Calculations on Ir_{Ga} in ordered Ga₀.₂₅Al₀.₇₅P (P4̄3m) (ordered alloy) with HSE06 (remark: a charge may not be stable) yield a max. stable charge state q of 2 e.
With r2SCAN with HSE06 band edges, we obtain for Arᵢ in ordered Mg₀.₅Zn₀.₅O (Pmc2₁) (ordered alloy) (remark: the carriers may be the host's own; a lower state may be missing; the guest may have taken a host atom's site; a further charge may be stable) a max. stable charge state q of 2 e.